First-principles data

formula & space group & theory & calculated maximum bandgap in the neighbourhood of the Fermi energy [eV] & calculated energy of the lowest unoccupied state relative to the highest occupied state [eV] & experimental value \\
\hline
GeBi$_{2}$Te$_{4}$ & R-3m, no. 166 & DD-RSH-CAM & 0.856 & 0.856 & band gap 0.18 eV \\